First-principles data

We ran r2SCAN meta-GGA on NaAg₄F₅ (No. 166) and found that its net magnetic moment is 0.0 μB/atom.
When rubidium chlorate (No. 160) is calculated with HSE06 hybrid DFT, the net magnetic moment is 0.0 μB/atom.
We ran r2SCAN meta-GGA on BaRh₂AsP (No. 107) and found that its net magnetic moment is 0.0 μB/atom.
When BaNi2Ge2 (Cmcm) is calculated with r2SCAN+rVV10, the net magnetic moment is 0.0 μB/atom.
When Li3Ni4CoO8 (C2/m) is calculated with r2SCAN meta-GGA (remark: the magnetic order is undecided), the net magnetic moment is 0.1 μB/atom.
We ran r2SCAN meta-GGA on KCuIn₂Se₄ (No. 9) and found that its net magnetic moment is 0.0 μB/atom.
When MgZn2P2 (P-3m1) is calculated with r2SCAN meta-GGA, the net magnetic moment is 0.0 μB/atom.
We ran r2SCAN+U on RbMnCl₄ (No. 8) and found that its net magnetic moment is 0.7 μB/atom.
When NaYCr2N4 (I-4) is calculated with r2SCAN+rVV10, the net magnetic moment is 0.5 μB/atom.
When Li₃SbSI₄ (No. 4) is calculated with r2SCAN+D4, the net magnetic moment is 0.0 μB/atom.
When Cu2Fe2TeSeS2 (C2) is calculated with DFT (PBEsol), the net magnetic moment is 0.0 μB/atom.
We ran r2SCAN meta-GGA on MgIr₂P₂ (No. 152) and found that its net magnetic moment is 0.0 μB/atom.